First-principles data

transition-state theory on r2SCAN+rVV10 gives a single Mg adatom at a type-A step edge (square microfacet) of Zn(0001) (remark: this method missed its lab check on barriers; the prefactor is assumed, and may be tenfold off; only a scale, as the barrier is under 3 kT) a rate per path of descending the step by exchange (25 °C) of 1.4e+12 s⁻¹, a rate per path of descending the step by exchange (100 °C) of 1.7e+12 s⁻¹, a rate per path of descending the step by exchange (250 °C) of 2e+12 s⁻¹ and a rate per path of descending the step by exchange (400 °C) of 2.2e+12 s⁻¹. RPBE//rev-vdW-DF2 predicts that the elementary step Al(C₂H₅)F* + * → AlF* + C₂H₅* on Al-terminated Ni₂Al₃(101̄1) (remark: the barrier may be too low, as DFT didn't follow the whole path) has an activation barrier from the adsorbed reactant of 0.52 eV. HSE06 predicts that a C dangling bond with three Si neighbors and an added F atom near the 4H-SiC(0001)/Al₂O₃ interface (in the 4H-SiC, 1.0 Å away from interface 2 with Al₂O₃, C face (0001̄)) (remark: one site in one model; a metastable level; a lower structure may be missing; the passivant doesn't stay bonded at the defect; the defect moves or rebonds away from this site; involves a charge that breaks a bond of the interface's own; the carrier is trapped on other atoms nearby; its depth differs with its charge; this method missed its lab check) has a transition level above valence band of 4H-SiC (-1/-2) of 1.02 eV. RPBE on rescaled r2SCAN geometries predicts that the complex of an interstitial H atom and a substitutional S_Ru defect in Ru in P6₃/mmc (periodic simulation cell of 96 sites) (remark: not checked against measurements) has a binding energy (of the most stable configuration found, positive if they attract) of 0.249 eV. r2SCAN gives an O atom (neighbours Ga at 1.90 Å (which has 5 O), In at 2.12 Å (5 O), In at 2.14 Å (5 O); 2.47 Å from the defect) at interstitial H (charge -1; as H on metal; nearest metals Ga at 1.6 Å, In at 2.1 Å, Ga at 2.8 Å, Ga at 2.8 Å and Ga at 2.8 Å) in amorphous In-Ga oxide (In:Ga = 1:2) (remark: not checked against measurements; a learned potential made the glass; usually not the lowest form at this charge; without the cell's charged background, about 0.2 eV higher per unit of positive charge; with the core hole its sign may differ) an initial-state O 1s binding-energy shift (relative to its element's mean in the defect-free film) of -0.44 eV and an initial-state O 1s binding-energy shift (relative to the same atom without the defect) of -0.41 eV. r2SCAN+rVV10 gives the reaction Ge-H* + Ti(NMe2)4 → Ge-Ti(NMe2)3* + HNMe2 (ligand exchange on a hydrogen-ended surface) on H-passivated Ge(100)-(2×1), each dimer atom bonded to one H (1.28 nm² supercell) (remark: not checked against measurements; a lower path may exist) an activation barrier (from the adsorbed state) of 0.29 eV, a transition-state energy (relative to the separated reactants) of -0.37 eV, a reverse barrier (from the adsorbed products) of 0.34 eV and an overall barrier (largest rise from any state to a later one, desorption included) of 0.29 eV. r2SCAN+rVV10 predicts that an α-In2Se3-type monolayer of Al2Se3 in its polar form (the polar form is taken with its fourfold metal below and sixfold above, in an applied vertical field D/ε0, positive upward, atoms held fixed, steps are vacuum above minus below, without the applied field's own drop) (remark: not checked against measurements) has an electrostatic potential step at -2 V/nm of -3513.4 mV, an electrostatic potential step at -1 V/nm of -2730.9 mV, an electrostatic potential step at -0.4 V/nm of -2261.4 mV, an electrostatic potential step at 0 V/nm of -1948.2 mV, an electrostatic potential step at 0.4 V/nm of -1635.0 mV and an electrostatic potential step at 1 V/nm of -1164.8 mV. DD-PBE0 on HSE06 geometries predicts that a La substitutional on Hf adjacent to a P substitutional on Si (La_{Hf}–P_{Si}) in zircon-type HfSiO₄ (charge +1, spin 1/2, about C2v symmetry, nucleus: Si with 4 O at 1.61 to 1.62 Å, 1.62 Å from the atom with the most spin) (remark: the isotropic part lacks core polarization) has an isotropic ²⁹Si hyperfine coupling a of 15.2 MHz and an axial ²⁹Si hyperfine coupling b (A∥ = a + 2b) of -0.15 MHz. ωB97M-V/SMD//B3LYP-D4 with no outer waters predicts that the equilibrium in water between reactants [TaO(C₂H₄NO₂)(OH)₃]⁻ + C₂H₅NO₂ and products [TaO(C₂H₄NO₂)₂(OH)₂]⁻ + H₂O (ligand, in any protonation state: glycinate) (remark: not checked against measurements, and ωB97M-V/SMD's mean absolute error on binding constants is 9.3 log units) has a log10 of the equilibrium constant at 25 °C of -0.2 and a standard Gibbs energy of reaction at 25 °C of 1.2 kJ/mol. PBEsol on HSE06 geometries gives Ga on Si's site next to interstitial Co in diamond cubic Si in Fd-3m (charge 0, spin 1, about C3v symmetry, nucleus: Si with 4 Si at 2.35 to 2.36 Å, 4.52 Å from the atom with the most spin, mean of 3 alike) (remark: the isotropic part lacks core polarization) an isotropic ²⁹Si hyperfine coupling a of -3.68 MHz and an axial ²⁹Si hyperfine coupling b (A∥ = a + 2b) of -0.64 MHz. LAK with a full core hole on r2SCAN geometries gives an O atom (neighbours Ga at 1.84 Å (which has 5 O), Ga at 1.85 Å (4 O), Ga at 1.94 Å (5 O), Ga at 2.30 Å (5 O)) in amorphous gallium-zinc oxide (5:1 Ga:Zn) (pristine structure from quench run 2, 1 eV line broadening, absolute energy scale set by the measured peak of ZnO) (remark: such values missed their lab check; a learned potential made the glass) an onset of the O K-edge absorption (where the cross-section reaches 0.25 Mb) of 533.07 eV, a centroid of the O K-edge absorption (over 528 to 548 eV) of 539.68 eV, a peak energy of the O K-edge absorption (1st of 3 peaks) of 534.8 eV, a peak energy of the O K-edge absorption (2nd of 3 peaks) of 539.5 eV and a peak energy of the O K-edge absorption (3rd of 3 peaks) of 545.9 eV. r2SCAN predicts that an Al substitutional on Sc adjacent to a F substitutional on O (Al_{Sc}–F_{O}) in C-type Sc₂O₃ (most stable configuration of each charge state) (remark: not checked against measurements) has a lowest principal value of the elastic dipole (positive if it expands the crystal) (charge -1, Fermi level at the valence band top) of -6.6 eV, a middle principal value of the elastic dipole (positive if it expands the crystal) (charge -1, Fermi level at the valence band top) of -2.0 eV and a highest principal value of the elastic dipole (positive if it expands the crystal) (charge -1, Fermi level at the valence band top) of -1.3 eV. ωB97M-V/SMD//B3LYP-D4 predicts that the second intermediate species formed when an aqueous NH₂O⁻ ion breaks the germanium–silicon bond of the SiGe model compound Ge(SiH₃)₂(OH)-SiH₃ (3 further explicit waters, etchant at 1 mol/L, associative path; at this point: with the bond broken and a new group on the center) has an intrinsic atomic orbital charge on the central Ge of 0.81 e and an intrinsic atomic orbital charge on the leaving Si of -0.27 e. r2SCAN predicts that an O atom (bonded to 4 In at 2.14 to 2.38 Å) in amorphous mixed oxide of indium, gallium and zinc in the atomic proportions 5:1:3 (pristine, quenched model 5) (remark: such values missed their lab check; a learned potential made the glass) has a quadrupole coupling C_Q of ¹⁷O of 1.38 MHz and a field-gradient asymmetry η of 0.88. ωB97M-V//ωB97X-D3(BJ) gives the product complex of the gas-phase protolysis InCp + HBr → InBr + CpH (singlet state) (remark: not checked against measurements) an enthalpy at 298 K relative to the separated reactants of -75.1 kJ/mol. r2SCAN ΔSCF gives a Zn atom (with a share of the trapped electrons; neighbours O at 1.99, 2.05 and 2.05 Å; nearest metal Zn at 2.51 Å; 4.37 Å from the defect) at interstitial H (charge -1; as a hydroxyl; nearest metals Zn at 2.5 Å, Ga at 2.5 Å, Zn at 2.5 Å, Ga at 2.7 Å and Zn at 3.0 Å) in amorphous mixed oxide of indium, gallium and zinc in the atomic proportions 1:3:6 (remark: not checked against measurements; a learned potential made the glass; metals trap two of the electrons, and in HSE06 such forms are almost never as stable as charge +1; includes a lasting rearrangement of the glass; without the cell's charged background, about 0.2 eV higher per unit of positive charge) a core-level Zn 2p binding-energy shift (relative to its element's mean in the defect-free film) of -0.01 eV. all-electron r2SCAN ΔSCF on r2SCAN+rVV10 geometries predicts that an N atom (bonded to 2 C and Si) of gaseous (dimethylamino)silane (SiH3(NMe2)) (isolated gas-phase molecule) has a core-level N 1s binding-energy shift (relative to N bonded to 3 H in gaseous NH3) of -1.19 eV. G0W0@ωB97X-D3(BJ)//ωB97X-D3(BJ) gives gaseous W(NH2)3 (name: triamidotungsten) (remark: not checked against measurements) a binding energy of occupied level 1 (counted from the highest, with levels of like energy grouped) of 7.3 eV, a binding energy of occupied level 2 (counted from the highest, with levels of like energy grouped) of 8.0 eV, a binding energy of occupied level 3 (counted from the highest, with levels of like energy grouped) of 8.8 eV, a binding energy of occupied level 4 (counted from the highest, with levels of like energy grouped) of 9.9 eV, a binding energy of occupied level 5 (counted from the highest, with levels of like energy grouped) of 12.9 eV and a binding energy of occupied level 6 (counted from the highest, with levels of like energy grouped) of 13.2 eV. PBEsol ΔSCF on r2SCAN geometries predicts that a Cl substitutional on O adjacent to a Hf substitutional on Zr (Cl_{O}–Hf_{Zr}) in monoclinic ZrO₂ (charge +1, on the O site with 3 Zr at 2.05 to 2.16 Å, atom: Hf with 6 O at 2.03 to 2.32 Å and 1 Cl at 2.42 Å, part of the defect) (remark: such values missed their lab check, which had only other elements; the frozen core may make Hf's shifts 10 to 20% too large) has a core-level Hf 4f binding-energy shift (relative to Hf on Zr's site at charge 0) of 0.23 eV. RPBE on rescaled rev-vdW-DF2 geometries predicts that F occupying an interstitial site under the Ni-terminated (100) surface of delta-Ni₂Si (axes b < a < c, weakest-bound atom of a 5.7 F atoms/nm² adlayer (3 per cell), rest left on the surface, most stable site 2.15–4.3 Å below the surface) (remark: the same calculation in rev-vdW-DF2 missed its lab check on pure metals; metastable, as a structure with a displaced host atom lies over 1 eV lower) has an energy relative to F on the surface of 4.44 eV. HSE06 predicts that a S substitutional on O adjacent to a S substitutional on O (S_{O}–S_{O}) in m-HfO₂ (most stable configuration of each charge state) (remark: not checked against measurements) has a lowest principal value of the elastic dipole (positive if it expands the crystal) (charge 0) of -2.7 eV, a middle principal value of the elastic dipole (positive if it expands the crystal) (charge 0) of 20.5 eV and a highest principal value of the elastic dipole (positive if it expands the crystal) (charge 0) of 32.6 eV. rev-vdW-DF2//r2SCAN+rVV10 gives the ligand transfer O* + TiF4 → O-TiF3* + F*, which hands F to a top Al atom (originally bonded to 3 O) on bare a-Al₂O₃ (1.11 nm² supercell) (remark: not checked against measurements; a higher saddle may lie on the way; one patch of a glass that a learned potential made) an activation barrier (from the adsorbed state) of 0.51 eV and a transition-state energy (relative to the separated reactants) of -1.83 eV. HSE06 on r2SCAN geometries gives a Zn atom (bonded to 4 O at 1.87 to 2.28 Å) in amorphous gallium-zinc oxide (1:1 Ga:Zn) (pristine, quenched model 4) (remark: such values missed their lab check; a learned potential made the glass) a quadrupole coupling C_Q of ⁶⁷Zn of 37.9 MHz. ωB97M-V/C-PCM//B3LYP-D4 with no outer waters and a literature proton hydration energy predicts that the electrode reaction [TiCl₃(OH)(H₂O)₂](aq) + e⁻ → [TiCl₃(OH)(H₂O)₂]⁻(aq) (remark: the same calculation in ωB97M-V/SMD missed its lab check) has a standard reduction potential vs SHE of 0.58 V. HISS gives V_N defect in the interface region of Si₃N₄ on Si(111) (z = 4.5 Å into a-Si₃N₄ (z = 0 at interface 1), bonding neighbors: 3 Si) (remark: one site in one model; a metastable level in HSE06; the same calculation in HSE06 missed its lab check) a transition level above valence band of Si (+1/0) of 0.63 eV. DD-PBE0 on HSE06 geometries gives F on O's site next to F on O's site in HfZrO4 in Pc (polar orthorhombic phase, Hf and Zr in alternate (001) planes, charge -1, spin 1/2, on the O site with 1 Hf and 2 Zr at a mean 2.11 Å and the O site with 1 Hf and 2 Zr at a mean 2.11 Å, about C1 symmetry, nucleus: Zr with 5 O at 2.17 to 2.80 Å and 2 F at 2.20 to 2.32 Å, with the most spin) (remark: not checked against measurements; this charge is never the stable one) a quadrupole coupling eQVzz/h of ⁹¹Zr of -16.5 MHz. r2SCAN on HSE06 geometries gives a S substitutional on N adjacent to a Ga vacancy defect (S_{N}–Vac_{Ga}) in GaN (charge 0, spin 1, about C1 symmetry, nucleus: Ga with 4 N at 1.93 to 1.97 Å, 1.93 Å from the atom with the most spin) a quadrupole coupling eQVzz/h of ⁶⁹Ga of 16.3 MHz and a net spin on the atom (in its Voronoi cell) of -0.007 electrons. r2SCAN with HSE06 band edges + a polaron self-interaction correction gives Li on Al's site in rhombohedral LaAlO3 in R-3c (remark: r2SCAN misplaces the host's 4f levels; a charge may not be stable; the host's gap may be too narrow; the carriers probably lie mostly on the host's atoms) a transition level above valence band (-1/-2) of 0.89 eV and a transition level below conduction band (-1/-2) of 4.43 eV. B3LYP-D4/C-PCM predicts that the aqueous cleavage of the Mo-O bond of MoO2(OH)-OMoO2OH (a cluster model of MoO3) by H3PO4 (4 further explicit waters, etchant at 1 mol/L, a path on which the metal first binds the new group) (remark: this method missed its lab check; the metal has fewer neighbors than in many solids, so may react far more easily than its film; the metal may hold too few waters; ωB97M-V's barriers on metals are below measured ones; forms with a further bridge, which can be much lower, were left out) has a Gibbs energy rise at 25 °C (between the two points that set ωB97M-V's barrier) of 46.0 kJ/mol. r2SCAN gives Mg-Ta codoped zincblende GaN with 8.33% and 4.17% of the cations replaced, respectively (stress-free, Ga₄₂Mg₄Ta₂N₄₈ SQS supercell, one configuration) (remark: not checked against measurements) a lattice constant a of 4.532 Å. HSE06 on r2SCAN geometries gives a Ga atom (bonded to 6 O; 3.75 Å from the defect) at an O vacancy holding one H (charge -1; as H on metal; the missing O was bonded to 3 Ga; nearest metals Ga at 1.7 Å, Ga at 1.9 Å, Ga at 2.1 Å, Ga at 3.1 Å and Ga at 3.3 Å) in Ga₂O₃ in the amorphous state (remark: such values missed their lab check; a learned potential made the glass; metals trap two of the electrons; includes a lasting rearrangement of the glass; the sign means little, as η is near 1) a quadrupole coupling C_Q of ⁷¹Ga of 6.9 MHz. r2SCAN on HSE06 geometries gives a Sn substitutional on Y (Sn_{Y}) in bixbyite Y₂O₃ (charge -2, spin 1/2, on the Y site with 6 O at a mean 2.28 Å, about C3 symmetry, nucleus: O with 4 Y at 2.26 to 2.32 Å, 4.64 Å from the atom with the most spin, mean of 3 alike) (remark: this charge is never the stable one; in a test radical the isotropic part was over 25% off the all-electron value) an isotropic ¹⁷O hyperfine coupling a of -1.01 MHz and an axial ¹⁷O hyperfine coupling b (A∥ = a + 2b) of -0.23 MHz.